## Ge9Si5 [R3m]
Tersoff (force field) results
bulk modulus: 83 GPa